Computed values

Compound & System & Theory & Remark & Saddle-point energy with respect to the gaseous reactant [eV] \\
\hline
dissociation of adsorbed HCHO into adsorbed CH2 and O on Br-precovered Mo(110) (6.2 Br atoms per nm²) & in-plane cell area 1.12 nm² & rev-vdW-DF2 & this method missed its lab check on clean surfaces' barriers; any barrier to entering the layer is left out & -1.40 \\